monoclinic Y₄Se₅S in C2/m, monoclinic by HSE06 → computed energy band gap 0.88 eV
tetragonal HgBeSe₂ in P-4m2, tetragonal by r2SCAN → shortest Be–Se bond length 2.28 angstrom, shortest Hg–Se bond length 2.65 angstrom
trigonal CsPbCrCl₆ in P312, trigonal by r2SCAN+U+rVV10 shifted to the HSE06 gap → direct absorption onset at α = 1 μm⁻¹ 3.53 eV, computed E_onset − E_g 0.07 eV, direct absorption onset at α = 10 μm⁻¹ 4.75 eV, α_dir(589 nm) 0.00 per μm, ideal solar cell efficiency for a 0.5 μm thick absorber with direct absorption only 0.4 %
tetragonal SmAu₂Si₂ in I4/mmm, tetragonal by r2SCAN → Fermi-level density of states 0.24 per eV per atom
CsPuSnSe3 in P21/m by r2SCAN+rVV10 → computed energy band gap 0.54 eV
Sr4La2Sb3O2 in I4/mmm by r2SCAN+rVV10 → Fermi-level density of states 0.37 per eV per atom
BaLa2In3 in P4/mmm by r2SCAN → computed energy band gap 0.00 eV
Y3SeBr7 in P3m1 by r2SCAN+rVV10 → electron eff. mass (ab plane) 0.97 m₀, effective mass of electrons along the crystallographic c axis 6.9 m₀